DFT results

| crystal | case | functional | force pulling the GeF back (at 15.37 fs) [eV/Å] | force pulling the GeF back (at 31.95 fs) [eV/Å] | force pulling the GeF back (at 50.79 fs) [eV/Å] | force pulling the GeF back (at 73.67 fs) [eV/Å] | force pulling the GeF back (at 96.55 fs) [eV/Å] | force pulling the GeF back (at 122.71 fs) [eV/Å] |
|---|---|---|---|---|---|---|---|---|
| surface formed when 6.3 F atoms per nm² are added to clean Ge(100) with p(2×2) dimer buckling | recoil ejection of GeF from the surface, individual trajectory after a 6.209 eV surface-normal kick toward the vacuum on GeF as a whole, linked to the slab by 3 Ge–Ge bonds, its Ge located 1.64 Å below the uppermost atom, 1.28 nm² cell at 0 K | r2SCAN molecular dynamics | 2.78 | 3.22 | 1.56 | 0.79 | 0.87 | 0.77 |